polar orthorhombic HfO<sub>2</sub> (space group 29) with cation-site Tm at 12.5% and compensating O vacancies on 3.12% of the O sublattice (fully relaxed, single Hf<sub>28</sub>Tm<sub>4</sub>O<sub>62</sub> SQS) was studied in r²SCAN+rVV10, where its mean Bader charge of Tm equals 2.21 e, its mean Bader charge of Hf equals 2.72 e and its mean Bader charge of O equals -1.37 e.